| Crystal | Symmetry | System | Method | Remark | Result |
|---|---|---|---|---|---|
| C2H4 adsorbed on amorphous Si3N4 with 4.3 NH2 and 4.3 NH per nm² | - | coverage 0.86 per nm², reacted: 1 of its C on 1 Si, 1 of its C on 1 N, inserted into a surface bond, and in the surface 1 Si-N bond opened | ωB97M-V//r2SCAN+rVV10 | not checked against measurements; one small patch, and a learned potential made the glass; the surface is metastable, as it has a lower form; other products may be lower | energy change on reactive adsorption of the gas-phase molecule (negative if exothermic) -0.55 eV |
| elementary step CH$_3$C(N)N* + * → CH$_3$CN* + N* on Co(0001) | - | - | optB88-vdW//rev-vdW-DF2 | not checked against measurements | reaction energy with each species adsorbed separately -0.33 eV |
| Sn(NMe2)4 adsorbed on Ru(0001), with a quarter layer of O in hcp hollows (2×2) | - | coverage 0.99 per nm², intact | rev-vdW-DF2 | not checked against measurements; at best metastable, as a reacted form is lower in r2SCAN+rVV10; a bond of the surface opens | adsorption energy E$_{ads}$ (negative = exothermic) -2.79 eV |
| tetragonal BaTiO3 | P4mm | Cr on Ti's site | DD-RSH-CAM | the perfect host is probably unstable at 0 K; a charge may not be stable; this method missed its lab check on levels | emission FWHM at 300 K for electron capture in charge state 0 0.88 eV |
| monoclinic (P21/c) ZrO2 with In on 3.12% of the cation sites and Nb on 3.12% of the cation sites | - | stress-free, one quasi-random Zr30InNbO64 cell | r2SCAN+rVV10 | not checked against measurements | shortest cell edge in the pseudocubic setting 5.123 angstrom; second-longest pseudocubic lattice parameter 5.228 angstrom; longest pseudocubic axis 5.286 angstrom |
| a-In–Ga–Zn–O with cation ratio In:Ga:Zn = 5:1:3 | - | Ga atom (neighbours O at 1.81, 1.83, 1.83 and 1.92 Å; nearest metal Zn at 3.24 Å; 2.41 Å from the defect) at interstitial H (charge +1; as a hydroxyl; nearest metals Zn at 2.2 Å, Ga at 2.4 Å, In at 2.5 Å, In at 2.8 Å and In at 2.9 Å) | HSE06 on r2SCAN geometries | such values missed their lab check; a learned potential made the glass | C_Q(⁷¹Ga) 21.4 MHz; η$_Q$ 0.49 |
| aqueous reaction SiF$_3$-NHSiH$_3$ + OH⁻ (Si–N scission, SiN_x cluster model) | - | 3 further explicit waters, etchant at 1 mol/L, associative path | ωB97M-V/SMD//B3LYP-D4 | this method missed its lab check | electronic energy of the entrance-channel complex relative to the separated-reactant asymptote -59.8 kJ mol⁻¹; E$_{elec}$ rel. to isolated reactants (TS1, Si-O formation/H transfer) -30.3 kJ mol⁻¹; electronic energy of adduct IM1 with respect to the separated reactants -158.5 kJ mol⁻¹; electronic energy of TS2 (H transfer) relative to the separated reactants -79.5 kJ mol⁻¹; electronic energy of the second reaction intermediate (adduct) measured from the reactants at infinite separation -94.5 kJ mol⁻¹; electronic energy of the hydrogen-transfer transition state (TS3) referenced to the infinitely separated reactants -91.5 kJ mol⁻¹ |
| amorphous InGaZnO4 of low density (5.53 g/cm³) | - | Ga atom (with a share of the trapped electrons; neighbours O at 1.84, 1.84, 1.86 and 1.89 Å; nearest metal Ga at 2.70 Å; 2.25 Å from the defect) at an O vacancy (charge 0; the missing O was bonded to 1 In, 1 Ga and 2 Zn; nearest metals In at 1.9 Å, Zn at 2.0 Å, Zn at 2.2 Å, Ga at 2.3 Å and Zn at 3.6 Å) | LAK on r2SCAN geometries | such values missed their lab check; a learned potential made the glass; the sign means little, as η is near 1 | C_Q(⁷¹Ga) 17.3 MHz; η$_Q$ 0.89 |
| reaction RuF3(NH2)(g) + e⁻ → RuF2(NH2)⁺(g) + F(g) + 2e⁻ | - | - | CCSD(T)//ωB97X-D3(BJ) | not checked against measurements; a ground state's spin is unsure; spin-contaminated | thermochemical threshold E$_{th}$(0 K) 12.36 eV |
| B3 aluminum arsenide | - | H$_{i}$, charge +1 | r2SCAN | - | Bader charge on a single As atom at 1.5 Å from the defect centre -1.06 e; Bader charge on a single Al atom at 1.8 Å from the defect centre 1.97 e; average Bader charge of 3 Al atoms 3.2 Å from the defect center 1.99 e; average Bader charge of 3 As atoms 3.2 Å from the defect center -1.98 e; average Bader charge of 6 As atoms 4.2 Å from the defect center -1.99 e; Bader charge on a single Al atom at 4.2 Å from the defect centre 2.00 e |
| elementary step MoO$_2$Cl$_2$* → MoO$_2$Cl* + Cl* on Si-terminated MoSi$_2$(10$\bar{1}$1) (hexagonal phase) | - | - | rev-vdW-DF2 | this method puts whole depositions too far uphill | reaction energy with each species adsorbed separately -0.50 eV |
| NiSi$_2$ (nickel disilicide) | - | (223) surface, fluorite structure, unreconstructed, terrace ending in a whole Si-Ni-Si layer, vicinal to (111), lowest-energy edge termination in PBEsol at midway chemical potentials, whose least coordinated atom is Si with 5 neighbours, stoichiometric | PBEsol | not checked against measurements | γ$_{surf}$ 1.4 J/m² |
| the gas-phase dissociative ionization e⁻ + GeEtCl2 → GeCl2 + C2H5⁺ + 2 e⁻ | - | - | r2SCAN-D4//ωB97X-D3(BJ) | not checked against measurements | thermochemical threshold E$_{th}$(0 K) 9.41 eV |
| 4H-silicon carbide | - | W$_{i}$, 4H polytype, charge +3, spin 1/2, about Cs symmetry, nucleus: C with 4 Si at 1.77 to 1.90 Å, 4.09 Å from the atom with the most spin, mean of 2 alike | r2SCAN on HSE06 geometries | in a test radical the isotropic part was over 25% off the all-electron value | isotropic HFCC for ¹³C 10.1 MHz; ¹³C anisotropic hyperfine parameter b (A∥ = a + 2b) 1.74 MHz |
| ionizing electron–Co(CO)$_2$ collision in the gas phase that yields the Co(CO) cation, a neutral CO fragment and 2 free electrons | - | - | r2SCAN-D4//ωB97X-D3(BJ) | not checked against measurements | thermochemical threshold E$_{th}$(0 K) 9.32 eV |
| Y/Nb co-doped tetragonal HfO$_2$ (P42/nmc) with 12.5% Y and 12.5% Nb on the cation sites | - | stress-free, one quasi-random Hf24Y4Nb4O64 cell | HSE06 on r2SCAN+rVV10 geometries | the same calculation in r2SCAN+rVV10 missed its lab check | energy relative to the polar orthorhombic Pca2_1 phase 3.1 meV per formula unit |
| Si(111), with one H on each top Si atom | - | etch step (*Si)GeH2F + H2O(g) → *SiH + GeH2F(OH)(g) (H2O breaking the last Ge-Si back bond), 1.15 nm² cell | RPBE//r2SCAN+rVV10 | not checked against measurements | binding energy of the reactant to the surface (negative if bound) 0.01 eV; relative energy of the separated products (separated reactants = 0) -0.06 eV; energy of reaction from infinitely separated reactants to surface-bound products prior to desorption 0.06 eV; desorption energy E$_{des}$ of the volatile product -0.12 eV |
| clean Cu(111) | - | reaction Ru(EtCp)2 → C14H17Ru* + H* (by C-H scission; Ru(EtCp)2 = bis(ethylcyclopentadienyl)ruthenium) at a full inhibitor layer of methanethiol (bound by MeSH → CH3S* + ½ H2; 6.1 per nm²), 1.48 nm² cell | r2SCAN+rVV10 | an unconfirmed saddle | Bader atomic charge of the C atom taking part in the reaction, at the transition state -0.27 e; Bader atomic charge of the H atom taking part in the reaction, at the transition state -0.06 e |
| gaseous Sn(SiH3)4 | - | name: tetrakis(silyl)tin | ωB97M-V//ωB97X-D3(BJ) | - | r.m.s. radius of the attached electron's orbital in the geometry-optimised anion 2.8 angstrom |
| ferroelectric Pca21-phase ZrO$_2$ with uncompensated V_O (1.56% of O sites) | - | stress-free, Zr32O63 cell | r2SCAN+rVV10 | - | mean Born dynamical charge of Zr 5.34 e; mean Born dynamical charge of O -2.71 e |
| the aqueous cleavage of the Si-N bond of Si(NH2)2(OH)-NHSiH3 (a cluster model of silicon nitride) by HF with HCl | - | 3 further explicit waters, etchant at 1 mol/L, its parts already together, associative path | ωB97M-V/SMD//B3LYP-D4 | this method missed its lab check | ΔG(separated reactants → adduct Int4) at 25 °C -134.2 kJ mol⁻¹; G(TS5, Si–N cleavage) − G(separated reactants) at 25 °C -109.4 kJ mol⁻¹; free energy of the product complex with respect to the isolated reactants at 25 °C -145.4 kJ mol⁻¹ |
| hydroxylated m-ZrO$_2$ ($\bar{1}$11) surface, bridging OH density 4.5 nm⁻², following replacement of 0.8 OH nm⁻² by Br | - | 1.33 nm² cell | r2SCAN+rVV10 | - | N$_{broken}$ (back bonds, per cell) 0.0 |
| amorphous In-Zn oxide (In:Zn = 5:1) | - | nearest metal to an H on metal at interstitial H (charge -1) | HSE06 ΔSCF on r2SCAN geometries | not checked against measurements; a learned potential made the glass; some sites include a lasting rearrangement of the glass; most sites probably have a lower form | 1-sigma scatter of the In 3d core-electron binding energy shift (ΔCEBE) across 7 sites where the atom concerned is indium 0.38 eV |
| dissociative ionization of gaseous CH$_2$BrI into CH$_2$Br + I⁺ + 2 e⁻ by electron impact | - | - | B2GP-PLYP-D3(BJ)//ωB97X-D3(BJ) | this method's mean absolute error is over its lab check's limit | thermochemical threshold E$_{th}$(0 K) 12.37 eV |
| lone Cu ad-atom on W(211) | - | - | PBEsol | the same calculation in r2SCAN+rVV10 missed its lab check on metal adatoms | ΔE$_{ads}$ from the free atom (negative = exothermic) -4.288 eV |
| LiAg2Al | Fm-3m | - | r2SCAN with spin–orbit coupling + Boltzmann transport | the same calculation in r2SCAN missed its lab check | resistivity due to electron-phonon scattering at 295 K 4.81 μΩ·cm; resistivity due to electron-phonon scattering at 373 K 6.22 μΩ·cm; resistivity due to electron-phonon scattering at 673 K 11.5 μΩ·cm |
| gaseous VS2⁻ | - | triplet, anion of: vanadium disulfide | ωB97X-D3(BJ) | - | ZPE correction 0.072 eV |
| amorphous SiO$_2$ surface bearing 4.1 OH groups per nm² | - | HfCl4 adsorbed on a full inhibitor layer of CF3COOH (bound by CF3COOH + OH* → C2O2F3* + H2O; 3.4 per nm²), less one molecule per cell,, 1.45 nm² cell | optB88-vdW//r2SCAN+rVV10 | not checked against measurements; one patch of a glass that a learned potential made; the slab has a lower form | molecular ΔE$_{ads}$ (negative for binding) -0.90 eV |
| a-AlOF | - | reaction Al* + 3 F* + 2 CH3OH(g) → Al vacancy + AlF(OCH3)2(g) + 2 HF(g) at a top Al atom (originally bonded to 4 F and 2 O), in a rebuilt form of the surface, 1.39 nm² cell | r2SCAN+rVV10 | this method missed its lab check on which materials etch; one site of one small amorphous model | net reaction energy per atom removed 6.59 eV |
| otherwise hydrogen-covered silicon (001)-(2×1) surface | - | reaction Ge2H6(g) → GeH3* + GeH3* (dissociative adsorption) at the two atoms of one dimer (bare Ge and bare Ge), 2.36 nm² cell | HSE06-D3(BJ)//r2SCAN+rVV10 | r2SCAN+rVV10 missed its lab check on barriers | E$_a$ from the adsorbed state 0.45 eV; TS energy vs. separated reactants -0.21 eV; backward reaction barrier 2.24 eV; maximum uphill energy along the reaction pathway, from any state to any later one 0.45 eV |
| an O vacancy with added H near the interface of amorphous SiO2 on amorphous InGaZnO4 (model 2) | - | 1.7 Å into the amorphous SiO2 from interface 1 | TASK | one site in one model; a metastable level in HSE06; the passivant doesn't stay bonded at the defect; a nearby site is lower; a lower state of another sort isn't counted; includes a wider rearrangement of the stack; its depth differs with its charge; the same calculation in HSE06 missed its lab check | ε(+1/-1) − E$_{VBM}$, a-InGaZnO$_4$ 1.70 eV |
| the Co adatom on Si-terminated fluorite CoSi2(311) | - | ideal cut, lowest-energy termination | RPBE | the same calculation in r2SCAN missed its lab check on pure metals' adatoms; its lowest form is Si vacancy plus Si adatom plus Co adatom; this ideal face wouldn't be stable in equilibrium | energy barrier to migration parallel to [0$\bar{1}$1] 1.35 eV; total activation energy of diffusion (E$_{form}$ + E$_{mig}$) in the [0$\bar{1}$1] direction, stoichiometric crystal at 300 °C 1.62 eV; E$_m$ along [0$\bar{1}$1] (from the lowest metastable state on the path) 1.17 eV; saddle-point energy for hopping along [0$\bar{1}$1], referenced to the unreconstructed defect 1.19 eV |